First-principles data

r2SCAN run on Pr₃RuO₇ (Amm2) finished: electron m* (∥ a) = 0.92 m_e, electron effective mass along the b axis = 4.6 m_e, conduction-band effective mass along c = 9.0 m_e